LDA run on BeSiSb₂ in No. 122 finished: formation energy from the elements = 0.08 eV atom⁻¹
SG4 run on TaMoRuPt in Ama2 finished: formation energy from the elements = -0.18 eV atom⁻¹
GGA-PBEsol run on aluminum boride Al₂B in No. 164 finished: formation energy from the elements = -0.01 eV atom⁻¹
HSE run on CoCu2Al in Pmmm (remark: doubtful: it includes the strain energy of another functional's geometry) finished: formation energy from the elements = 0.00 eV atom⁻¹
optB88-vdW run on Ir-Zn-Al-Ga compound Ir₆Zn₃Al₂Ga in No. 71 (remark: doubtful: it includes the strain energy of another functional's geometry) finished: formation energy from the elements = -0.50 eV atom⁻¹
AM05 run on HgBe₃STe₃ in No. 38 (remark: doubtful: it includes the strain energy of another functional's geometry) finished: formation energy from the elements = -0.33 eV atom⁻¹
r²SCAN run on sodium lanthanum gold phosphide NaLaAuP in No. 216 finished: formation energy from the elements = -0.91 eV atom⁻¹
r²SCAN+D3(BJ) run on Sb₃GaS₄Te₂ in No. 8 finished: formation energy from the elements = -0.33 eV atom⁻¹
LDA run on Ni-Cu-Ga compound Ni₂CuGa₄ in No. 139 finished: formation energy from the elements = -0.26 eV atom⁻¹
HSE run on MnNiIrPt in Pmmm (remark: doubtful) finished: formation energy from the elements = -0.33 eV atom⁻¹
r²SCAN run on Ba-Cu-Zn compound BaCuZn₂ in No. 166 finished: formation energy from the elements = -0.17 eV atom⁻¹
PET-OMAD-S (machine-learned potential) run on Ta-Nb-Au-Ga compound TaNb₂Au₆Ga₃ in No. 65 finished: formation energy from the elements = -0.13 eV atom⁻¹